Formula; Space group; System; Functional; Remark; Formation enthalpy [eV]
Cd4Se3S; P-43m; neutral Se vacancy, 32-atom cell, from the pure elements; PBEsol+D3; doubtful: it includes the strain energy of another functional's geometry; 3.10